bare TiN(100) vs. amorphous SiO$_{2}$ (4.1 OH nm⁻²), initial uptake of MoOCl4 after the inhibitor pyridine (100 Pa; a full layer wherever it stays), precursor at 10 Pa by transition-state theory on optB88-vdW//r2SCAN+rVV10 (no better than guessing on published processes) (remark: r2SCAN+rVV10 missed its lab check on sticking probabilities; first steps on ideal surfaces, not a film's selectivity; one patch of a glass that a learned potential made; the slab has a lower form; this approach missed its lab check on selectivity; uptake on TiN(100) may be too high) -> log₁₀(r(TiN(100))/r(SiO$_{2}$)), T = 250 °C 1.1, log₁₀(r(TiN(100))/r(SiO$_{2}$)), T = 400 °C 1.9